Simulation summary

| compound | space group | system | theory | volume [Å³/atom] |
|---|---|---|---|---|
| tetragonal AlCu2Ag | #123 | - | r2SCAN meta-GGA | 14 |
| triclinic ordered AgIn0.5Ga0.5S0.5Se1.5 | #1 | - | HISS | 25 |
| CuAlSTe | Cc | +2% biaxial strain in the (001) plane | PET-OMAD-S+D3(BJ) (machine-learned potential) | 22 |
| tetragonal Zn3CaGe | #99 | - | HSE06 hybrid DFT | 19 |